Computed values

* Cu at an Ta site in a-Ta4N5, averaged over the different sites: DFT-r2SCAN (remark: not checked against measurements; a learned potential made the glass; some hops differ from the host atom's; only 1 site gave a value; sites were chosen for an easy hop of the host's atom) E_bind to an adjacent Ta vacancy (> 0 for attraction) -0.84 eV
* Bi at an Ta site in a-TaN, averaged over the different sites: PBEsol on r2SCAN geometries (remark: not checked against measurements; a learned potential made the glass; some hops differ from the host atom's; only 1 site gave a value; sites were chosen for an easy hop of the host's atom) E_bind to an adjacent Ta vacancy (> 0 for attraction) 0.80 eV